Computed values

formula; symmetry; functional; result
575 °C-grown Si with 10^19.55/cm³ Ga doping; -; r²SCAN; "log10 of the holes per cm³ 19.55; supersaturation 0.0826 eV"
TiBrCl; P-3m1; r²SCAN+rVV10; "density 4.19 g/cm³; energy above competing phases 46 meV/atom; cohesive energy 4.15 eV/atom"
CaB2C2; I4/mcm; HSE; theoretical band gap 1.0 eV
PbNiTeO6; P312; r²SCAN+U; energy of formation -1.1 eV per atom